Calculated properties

With r2SCAN with HSE06 band edges, we obtain for a Zn_Zr center in tetragonal ZrO₂ a ZPL (e⁻ capture at q = 0) of 3.78 eV, a reorganization energy for electron capture by the q = 0 defect of 3.60 eV, a ⟨ħω⟩ (e⁻ capture, initial q = 0) of 58 meV, a lower-bound Huang-Rhys factor for capture of an electron by the defect with charge 0 of 62.2 and a classical electron capture barrier ΔEb (initial charge 0) of 0.00 eV.